crystal & space group & case & method & remark & ⁵⁵Mn Fermi contact parameter [MHz] & dipolar part T of the ⁵⁵Mn hyperfine interaction (A∥ = a_iso + 2T) [MHz] \\
\hline
hexagonal La2O3 & P-3m1 & Mn on the La site, charge 0, spin 2, about C1 symmetry, nucleus: Mn with 4 O at 1.89 to 1.93 Å, part of the defect and with the most spin & r2SCAN on HSE06 geometries & transition-metal guests' couplings missed their lab check; the orbital term is left out, and may be large & 39.4 & 22.2 \\